At the DFT (r2SCAN) level, NiCuZn (I4mm, #107) shows an enthalpy of formation of -0.10 eV per atom.